Simulation summary

monoclinic La2YIn3Te6 in C2/m, monoclinic
functional: PET-OMat-S (machine-learned potential)
volume per atom: 36.6 Å^3/atom

Ti4N3 in I4/mmm, (100) surface, 4.2 Å film
functional: r2SCAN+D3(BJ)
surface energy: 2.03 J/m2

monoclinic ZnIn2Se3S in Cm, monoclinic
functional: HSE06 hybrid DFT
calculated band gap: 1.92 eV

monoclinic SrCa2YSe4 in P2/m, monoclinic, neutral Sr on the Ca site (site 2 of 2), 32-atom cell, from the pure elements
functional: rev-vdW-DF2
energy of formation: 0.21 eV

monoclinic NaTaBr6 in C2/m, monoclinic, two-dimensional crystal, 1 layer
functional: rVV10
hole conductivity effective mass (directional harmonic mean): 1.953 m_0

orthorhombic InAlS2 in Ima2, orthorhombic, (010) slab, 13.5 Å film
functional: HISS
EA: 3.59 eV

monoclinic HfTiNi2 in P2_1/m, monoclinic, (010) slab, 4.0 Å film
functional: HISS
remark: doubtful: it includes the strain energy of another functional's geometry
surface energy: 2.23 J/m2

RbCo2Se2 in I4/mmm, (101) surface, 3.7 Å film
functional: GGA-PBEsol
work function: 4.08 eV

monoclinic Sr2ZnGa2 in C2/m, monoclinic, (010) slab, 9.4 Å film
functional: r2SCAN meta-GGA
work function: 3.07 eV

orthorhombic TiTaB3 in Cmcm, orthorhombic, neutral B vacancy (site 3 of 3), 50-atom cell
functional: r2SCAN meta-GGA
average outward breathing displacement of the defect's nearest neighbours: 0.035 Å
largest displacement magnitude among host-lattice atoms: 0.057 Å

cubic calcium metasilicate perovskite in Pm-3m, cubic, Co substituting for Ca, 1 in 7
functional: HSE06 hybrid DFT
net spin magnetization integrated over the cell: 3 μ_B
largest single-site spin moment (m_max): 2.816 μ_B

monoclinic SrPtIn4 in P2_1/m, monoclinic
functional: GGA-PBEsol
lattice parameter along the a axis: 4.557 Å
b: 7.433 Å
unit-cell parameter c: 8.790 Å

tetragonal ZrPbO4 in I4_1md, tetragonal, (110) slab, 4.9 Å film
functional: HSE06 hybrid DFT
calculated smallest direct gap: 2.770 eV

Ti2Nb3N5 in I4/mmm, (110) surface, 8.6 Å film
functional: DFT-LDA
remark: doubtful: it includes the strain energy of another functional's geometry
surface energy: 1.77 J/m2

hexagonal Fe5Si3 in P6_3/mcm, hexagonal, Ni substituting for Si, 1 in 12
functional: DFT-LDA
DOS within ~0.4 eV of EF: 0.911 states/eV per atom
degree of spin polarisation around EF: -44.74 %
net spin magnetization integrated over the cell: 34.72 μ_B
largest single-site spin moment (m_max): 2.343 μ_B

tetragonal Hf2CrRh in P4/mmm, tetragonal
functional: HSE06 hybrid DFT
net magnetic moment μ: 0.27 μ_B/atom

hexagonal TiVMo2N4 in P-6m2, hexagonal, F substituting for N (next to 3 Mo and 3 V), 1 in 16
functional: GGA-PBEsol
DOS within ~0.4 eV of EF: 0.438 states/eV per atom

tetragonal Cr2Rh3Zn in P4/mmm, tetragonal
functional: r2SCAN meta-GGA
lowest q = 0 optical phonon frequency ν_opt (minus sign if imaginary): 118.9 1/cm

tetragonal MgHgTe2 in I-42d, tetragonal
functional: HSE06 hybrid DFT
E_form: -0.65 eV/atom

tetragonal Nb8W in I4/mmm, tetragonal, (110) slab, 6.9 Å film
functional: r2SCAN meta-GGA
mean nearest-neighbor separation: 2.791 Å
slab thickness between the outermost nuclei: 4.549 Å
minimum nearest-neighbour distance: 2.767 Å

tetragonal GaSn2Bi in I-42d, tetragonal
functional: MACE-MPA-0 (machine-learned potential)
shear modulus (VRH average): 9.13 GPa
VRH-averaged elastic modulus E: 25.33 GPa
elastic stiffness c11: 45.73 GPa
elastic stiffness c12: 32.72 GPa
elastic stiffness c13: 32.83 GPa
elastic stiffness c33: 48.02 GPa

CsTcCl6 in R-3m, neutral Tc interstitial, 32-atom cell, from the pure elements
functional: rMS-RPBEl
remark: doubtful: it includes the strain energy of another functional's geometry
energy of formation: 2.22 eV

trigonal Nb3VGa2C2 in P3m1, trigonal, (11-20) slab, 7.7 Å film
functional: mBEEF
work function: 3.64 eV

cubic Ni4CuIn in F-43m, cubic, Ag substituting for Ni, 1 in 16
functional: r2SCAN meta-GGA
remark: not the ground state; doubtful
DOS within ~0.4 eV of EF: 0.939 states/eV per atom